[PBE] 2H-ZnS, -0.75% biaxial strain in the (0001) plane: energy relative to the unstrained cell = 1.025 meV/atom, mean in-plane stress, positive in tension = -1.095 GPa